Simulation summary

1. La$_{3}$Co in #62, (0 0 1)-oriented surface, 6.5 Å thin film: r²SCAN density of states N(E) averaged over approximately E$_{F}$ ± 0.2 eV 1.260 states/eV per atom
2. Au$_{5}$Ag$_{4}$Al in #123, (1 1 0)-oriented surface, 4.2 Å thin film: HSE06 density of states N(E) averaged over approximately E$_{F}$ ± 0.2 eV 0.286 states/eV per atom
3. Fe$_{3}$As in #194: LDA+SOC density of states N(E) averaged over approximately E$_{F}$ ± 0.2 eV 0.989 states/eV per atom, maximum atom-resolved spin moment 2.300 μB, largest orbital moment magnitude on any atom 0.058 μB
4. Au$_{6}$CuIn$_{2}$ in #136, (0 0 1)-oriented surface, 4.0 Å thin film: r²SCAN (remark: doubtful) density of states N(E) averaged over approximately E$_{F}$ ± 0.2 eV 0.438 states/eV per atom